Computed values

At the LDA level, MgSc3Pt2 (space group P4/mmm) (remark: doubtful: it includes the strain energy of another functional's geometry) shows a formation energy from the elements of -0.83 eV/atom. At the mBEEF level, tetragonal TaPt7 (space group I4/mmm) (remark: doubtful: it includes the strain energy of another functional's geometry) shows a formation energy from the elements of -0.43 eV/atom. According to LDA, trigonal SnPtS3Te (space group P3m1) has a formation energy from the elements of -0.35 eV/atom. According to r2SCAN, rhombohedral MoRuCoAl9 (space group R3) (remark: doubtful: it includes the strain energy of another functional's geometry) has a formation energy from the elements of -0.31 eV/atom. At the r2SCAN level, orthorhombic TaMo3Rh2Co2 (space group Fmm2) shows a formation energy from the elements of -0.06 eV/atom. According to LDA, rhombohedral InAl3Sb2As2 (space group R3m) (remark: doubtful: it includes the strain energy of another functional's geometry) has a formation energy from the elements of -0.20 eV/atom. At the TPSS level, InAlTe2 (space group R3m) shows a formation energy from the elements of -0.31 eV/atom. At the r2SCAN level, Ga4Al3N4As3 (space group R3m) shows a formation energy from the elements of -0.38 eV/atom. At the PET-OMat-S+D3(BJ) (machine-learned potential) level, trigonal Pd3Ta2S8 (space group P-3m1) shows a formation energy from the elements of -0.63 eV/atom. According to LDA, orthorhombic Ba2AgAuIn (space group Pmmn) (remark: doubtful: it includes the strain energy of another functional's geometry) has a formation energy from the elements of -0.51 eV/atom. According to PBEsol, Ca2Au10AlGa (space group P-4m2) has a formation energy from the elements of -0.46 eV/atom. According to HSE06, hexagonal YTi3N4 (space group P63/mmc) has a formation energy from the elements of -1.74 eV/atom. According to LDA, tetragonal Ti2MnPd2CoAl2 (space group P-4m2) (remark: doubtful: it includes the strain energy of another functional's geometry) has a formation energy from the elements of -0.61 eV/atom. According to r2SCAN, Hf6CrOsRu4 (space group Immm) (remark: doubtful) has a formation energy from the elements of -0.67 eV/atom. According to SevenNet-l3i5 (machine-learned potential), Co7CuN2 (space group P4/mmm) has a formation energy from the elements of -0.03 eV/atom. According to HSE06, Nb3WTi2C6 (space group P-3m1) has a formation energy from the elements of -0.67 eV/atom. At the SevenNet-0 (machine-learned potential) level, tetragonal FePt4PdAs (space group P4/mmm) shows a formation energy from the elements of -0.20 eV/atom. At the vdW-DF3-opt1 level, orthorhombic Cs3KPd2H4 (space group Amm2) shows a formation energy from the elements of -0.31 eV/atom. At the SCAN level, rhombohedral CaP2GeO6 (space group R-3) (remark: doubtful: it includes the strain energy of another functional's geometry) shows a formation energy from the elements of -1.97 eV/atom. According to r2SCAN, trigonal Ba3ScFe2O9 (space group P-3m1) has a formation energy from the elements of -2.56 eV/atom. At the r2SCAN level, rhombohedral W2Zr3C5 (space group R-3m) shows a formation energy from the elements of -0.56 eV/atom. At the PBEsol level, tetragonal In4Ga3AlAs8 (space group P-4m2) shows a formation energy from the elements of -0.25 eV/atom. At the LDA level, Sn6PdSe2 (space group P-62m) (remark: doubtful: it includes the strain energy of another functional's geometry) shows a formation energy from the elements of -0.11 eV/atom. At the PBEsol level, LaPt4NiGa2 (space group R-3m) shows a formation energy from the elements of -0.67 eV/atom.